1. half-Heusler PdSbTi: r²SCAN colour CIELAB (L*) 73, colour CIELAB (a*) 0.00, colour CIELAB (b*) -3, colour CIELAB (C*) 3
2. Al7Au2Sr3 (R-3m, no. 166): r²SCAN colour CIELAB (L*) 81, colour CIELAB (a*) 1, colour CIELAB (b*) 3, colour CIELAB (C*) 3